Compound  Symmetry  System  Method  Directionally averaged lattice contribution to the thermal conductivity at 300 K (MLFF + BTE) [W m⁻¹ K⁻¹]  BTE-calculated κ_latt in the direction of easiest heat flow at 300 K (ML interatomic potential) [W m⁻¹ K⁻¹]  Lowest principal lattice thermal conductivity (LTC) at 300 K from a phonon BTE calculation with a machine learning potential (MLP) [W m⁻¹ K⁻¹]  Lattice thermal conductivity anisotropy ratio κ_max/κ_min at 300 K (BTE, machine-learned potential)  Mean phonon thermal conductivity κ_ph at 300 K for isotopically pure material (Boltzmann transport, machine-learned force field) [W m⁻¹ K⁻¹]  Average phonon linewidth-to-frequency ratio at 300 K from the Boltzmann transport equation with a machine-learned interatomic potential [%]
cubic magnesium arsenide  Ia-3  temperature: 300  Boltzmann equation in PET-MAD, on a structure that the potential relaxed and DFT didn't  4.84  4.84  4.84  1.00  4.86  1.18